DFT results

H2* + F* → HF* + H* on Mo(321) predosed to 10.8 F per nm², periodic surface cell of 1.11 square nanometres by harmonic transition-state theory on rev-vdW-DF2 (remark: this method missed its lab check on clean surfaces' barriers) -> log10 of the forward rate constant in s⁻¹ at 200 °C, per site at unit coverages 0.8, log10 of the forward rate constant in s⁻¹ at 300 °C, per site at unit coverages 2.4, log10 of the forward rate constant in s⁻¹ at 400 °C, per site at unit coverages 3.5, log10 of the site-normalized backward rate constant in s⁻¹ at unit coverages, 300 °C 6.8
elementary step IrF6* → IrF5* + F* on Zn-covered Ir(111) with 15.5 preadsorbed Zn atoms per nm², periodic surface cell of 1.03 square nanometres by harmonic transition-state theory on r²SCAN+rVV10//rev-vdW-DF2 (remark: the same calculation in rev-vdW-DF2 missed its lab check on clean surfaces' barriers; may be too fast, as any rise to the separated fragments isn't counted) -> log10 kf(200 °C) in s⁻¹ 10.9, log10 kf(300 °C) in s⁻¹ 11.3, log10 kf(400 °C) in s⁻¹ 11.5, log₁₀ of the surface reaction probability per collision from the gas phase at 300 °C 0.0
OCCHCO(a) → CHCO(a) + CO(a) on the rhodium (100) surface by harmonic transition-state theory on r²SCAN+rVV10//rev-vdW-DF2 (remark: the same calculation in rev-vdW-DF2 missed its lab check on barriers) -> log10 kf(200 °C) in s⁻¹ 10.6, log10 kf(300 °C) in s⁻¹ 11.2, log10 kf(400 °C) in s⁻¹ 11.5, log10 of the site-normalized backward rate constant in s⁻¹ at unit coverages, 300 °C 0.9
elementary step Ru(acac)(CO)2* → Ru(CO)2* + acac* over Ru(10-15), acac: acetylacetonate by harmonic transition-state theory on rev-vdW-DF2 (remark: this method missed its lab check on barriers; the barrier may be too low, as DFT didn't follow the whole path) -> log10 kf(200 °C) in s⁻¹ 9.3, log10 kf(300 °C) in s⁻¹ 9.9, log10 kf(400 °C) in s⁻¹ 10.3, log10 of the site-normalized backward rate constant in s⁻¹ at unit coverages, 300 °C 5.4